First-principles data

CaF2(111) covered by Cd2GeAs4(100) | r²SCAN+rVV10 | separation work: 0.297 J m⁻² | minimum interfacial distance: 3.12 Å | interface dipole barrier: -0.0392 eV